PBEsol run on α-cristobalite SiO2(101) with 4.9 single silanols per nm², band of the bend of OH bonded to Hf and Si (one mode per cell) at the reacting site before the step O-HfCl3* + Me2NNH2 → O-HfCl2(NHNMe2)* + HCl (earlier: HfCl4 binds at O-H and loses Cl as HCl), 1.6 nm² cell (remark: not checked against measurements; rough, from few k-points) finished: per-cell infrared absorption intensity summed over x and y in the surface plane = 120 km/mol
PBEsol run on clean Si(001)-2×1, with its top two layers of Ge, band of the As-H stretch of AsH2 bonded to Ge (2 modes per cell) at the reacting site after the step AsH3(g) → AsH2* + H* (at the two atoms of one dimer (bare Ge and bare Ge)), in-plane cell area of 2.4 nm² (remark: not checked against measurements; the product may have lower forms; rough, from few k-points) finished: per-cell infrared absorption intensity summed over x and y in the surface plane = 67 km/mol